{"formula": "Ca2Mo3O8 (calcium molybdenum oxide)", "sg": "P-1, #2", "xc": "r2SCAN+U", "formation enthalpy [eV/atom]": -2.47}
{"formula": "Mg2Sn2AsP3", "sg": "C2, #5", "xc": "r2SCANh", "formation enthalpy [eV/atom]": -0.42}